First-principles data

With r²SCAN, we obtain for an O atom (bonded to 1 In and 2 Ga; 3.23 Å from the defect) at an O vacancy holding one H (charge +1; as H on metal; the missing O was bonded to 2 In and 1 Zn; nearest metals Zn at 1.8 Å, In at 2.1 Å, In at 2.1 Å, Ga at 3.3 Å and Zn at 3.5 Å) in amorphous InGaZnO₄ quenched at 3 K/ps (remark: not checked against measurements; a learned potential made the glass; without the cell's charged background, about 0.2 eV higher per unit of positive charge; with the core hole its sign may differ) an initial-state O 1s binding-energy shift (relative to its element's mean in the defect-free film) of -0.10 eV and an initial-state O 1s binding-energy shift (relative to the same atom without the defect) of 0.16 eV.